## Sn$_{2}$NiCu$_{2}$Ag$_{3}$ [Pmm2], (001) in-plane biaxial strain of -0.75%
DFT-LDA results
volume: 15 Å³ per atom

## Ge$_{3}$Si$_{3}$N$_{8}$ [Pm]
MACE-MPA-0 (machine-learned potential) results
formation energy: -0.6 eV per atom